DFT results

| Compound | System | Theory | Remark | Cl 2p3/2 core ionization energy (relative to the vacuum level of the surface with no adsorbate, calibrated using one experimental peak) [eV] |
|---|---|---|---|---|
| bare w-ZnO(10-10) | Cl atom (bonded to 3 Zn of the surface) of the adsorbed product of the step MoO2Cl* → MoO2* + Cl* (earlier: MoO2Cl2 dissociates at its bond to Cl), adsorbed at an areal density of 0.75/nm² | HSE06 ΔSCF on r2SCAN+rVV10 geometries | its lab check passed, but had no case like this; the product may have lower forms | 204.47 |